First-principles data

ordered CdW0.5Mo0.5O4 (P2) (uniaxial [001] strain of +1.2%) was studied in PBEsol, where its computed lowest direct band-gap energy E_dir equals 2.527 eV.
matlockite PbFCl (ε_biax = -0.75% in the (001) plane) was studied in LDA, where its strain energy per atom equals 0.576 meV atom⁻¹ and its half-trace of the in-plane stress tensor (compression negative) equals -0.650 GPa.
Within LAK, Ba2CuWSe6 (I4/m) is found to have an average DOS within approximately ±0.2 eV of the Fermi level of 0.535 states/eV per atom.
Within GFN1-xTB (tight binding), ordered W0.5Mo0.5SSe (Pm) (ε_biax = +3% in the (001) plane) is found to have a mean atomic volume of 19.0 Å3/atom.
intermetallic Ni2Cu3 (C2/m) (uniaxial [100] strain of -3%) was studied in EAM (force field), where its strain energy per atom equals 8.104 meV atom⁻¹ and its uniaxial stress (tension positive) equals -7.638 GPa.
YSc3InN5 (Cm) (-1.5% biaxial strain in the (010) plane) was studied in PBEsol, where its a-axis lattice constant equals 10.62 angstrom, its b lattice parameter equals 3.283 angstrom, its c equals 7.810 angstrom, its crystallographic density Dx equals 5.729 g/cm^3, its average nearest-neighbour interatomic distance equals 2.224 angstrom and its minimum distance from In to its nearest neighbors equals 2.228 angstrom.
Within PBE, the niobium sulfide Nb2S5 (C2/m) is found to have a mean atomic volume of 31.0 Å3/atom.
Within r2SCAN, the bismuth gallium nitride BiGa2N3 (Cm) is found to have an average electron effective mass of 0.52 m_e.
Be2Zn2S3Se (P3m1) was studied in PBEsol, where its mean atomic volume equals 17.4 Å3/atom.
YInAl2As4 (P4/mmm) was studied in PET-OMAD-S (machine-learned potential), where its elastic tensor component C44 equals 16.90 GPa, its Poisson's ratio (Voigt–Reuss–Hill average) equals 0.312, its polycrystalline longitudinal sound velocity equals 4.723 km/s, its shear sound speed (polycrystalline) equals 2.470 km/s and its Debye characteristic temperature from elastic data equals 297.6 K.
Within PBE+D3(BJ), beta-quartz SiO2 (at 2.5 GPa) (remark: doubtful) is found to have a harmonic average of the effective mass of holes over crystal directions of 2.721 m_e.
Ti2Mo3Ni (P3m1) (at 2.5 GPa) was studied in PBEsol, where its relative volume change equals -1.233 %.
Within PBE, the indium gallium aluminum nitride InGaAlN3 (Imm2) is found to have an E_form of -0.17 eV atom⁻¹.
Within vdW-DF-cx, HfZrN2 (P3m1) is found to have an average DOS within approximately ±0.4 eV of the Fermi level of 0.319 states/eV per atom.
Within LDA, the tantalum vanadium carbide TaVC2 (P-6m2) (uniaxial [0001] strain of +1%) (remark: doubtful) is found to have an average vF of 3.793 10⁵ m/s.
the yttrium boride YB6 (Pm-3m) (ε_biax = +1.5% in the (111) plane) was studied in CHGNet 0.3.0 (machine-learned potential), where its strain energy per atom equals -0.496 meV atom⁻¹ and its half-trace of the in-plane stress tensor (compression negative) equals 0.491 GPa.
Within PBEsol, a two-dimensional crystal of AsSbSe2Te is found to have an electron affinity of 4.77 eV.
Within r2SCAN, intermetallic PtCu (P3m1) is found to have an a-axis lattice constant of 2.706 angstrom, a c of 12.92 angstrom, a crystallographic density Dx of 15.72 g/cm^3, an average nearest-neighbour interatomic distance of 2.589 angstrom, a minimum distance from Pt to its nearest neighbors of 2.629 angstrom and a d_max from Pt to its first coordination shell of 2.905 angstrom. In experiments on PtCu (hongshiite, R-3m), the density is 15.75 g/cm³.
intermetallic MnCo (P-6m2) (uniaxial [0001] strain of -1.5%) was studied in r2SCAN, where its mean atomic volume equals 10.0 Å3/atom.
Within PET-OMat-S+D3(BJ) (machine-learned potential), ordered InSe0.5S0.5 (P-6m2) is found to have a mean atomic volume of 27.8 Å3/atom.
Ge2SnSiO8 (Pmmm) was studied in PBEsol, where its E_form equals -1.92 eV atom⁻¹.
Within PBEsol, ordered CaSnSe1.5Te1.5 (Cm) is found to have an a-axis lattice constant of 16.50 angstrom, a b lattice parameter of 5.112 angstrom, a c of 7.060 angstrom, a crystallographic density Dx of 5.278 g/cm^3, an average nearest-neighbour interatomic distance of 2.814 angstrom and a β (conventional cell) of 97.81 °.
Within r2SCAN, PbNaAgSnSe4 (C2) (at 2 GPa) is found to have a harmonic average of the effective mass of holes over crystal directions of 0.465 m_e.
Zr3Si3N8 (R3) was studied in AM05, where its average electron effective mass equals 1.06 m_e.